| Formula | Symmetry | System | Method | Remark | Result | experiment |
|---|---|---|---|---|---|---|
| LiVF6 | C2/m | O substituting for F (site 2 of 2), 4.17% O | HISS | doubtful | calculated largest gap near EF 4.201 eV | - |
| MgCdZnSe3 | Imm2, orthorhombic | Ga-on-Zn substitution, substitution level 1/5 | DFT-HSE06 | - | calculated largest gap near EF 1.921 eV; calculated HOMO-LUMO energy gap ΔEHL 0.000 eV | - |
| Zn4S2SeTe | Pmm2 | - | MN15 | - | calculated largest gap near EF 3.150 eV; calculated HOMO-LUMO energy gap ΔEHL 3.150 eV | - |
| KBa2O6I | R-3 | - | DFT-HSE06 | - | calculated largest gap near EF 4.764 eV; calculated HOMO-LUMO energy gap ΔEHL 4.764 eV | - |
| elemental sulfur (S) | P3_221, trigonal | substitutional Cd impurity (site 1 of 2), 3.7% Cd substitution | DSH | - | calculated largest gap near EF 2.859 eV; calculated HOMO-LUMO energy gap ΔEHL 2.859 eV | undoped S (Fddd): band gap = 2.6 eV (300 K) |
| K2AuAgO4 | Pm | Hg substituting for Ag, 1 in 4 | PBE0 | - | calculated largest gap near EF 2.518 eV; calculated HOMO-LUMO energy gap ΔEHL 2.518 eV; net spin magnetization integrated over the cell 1 μ_B; maximum local spin moment 0.254 μ_B | - |
| Sr3Sn2O7 | Cmcm, orthorhombic | Mn-on-Sn substitution, substitution level 1/8 | SOGGA11-X | - | calculated largest gap near EF 5.508 eV; calculated HOMO-LUMO energy gap ΔEHL 5.508 eV; net spin magnetization integrated over the cell 3 μ_B; maximum local spin moment 3.078 μ_B | - |
| chalcopyrite magnesium silicon diphosphide | I-42d, tetragonal | Ti-on-Si substitution, substitution level 1/8 | M11-L | - | calculated largest gap near EF 1.542 eV; calculated HOMO-LUMO energy gap ΔEHL 1.542 eV | undoped MgSiP2 (chalcopyrite, I-42d): band gap = 2.03 eV |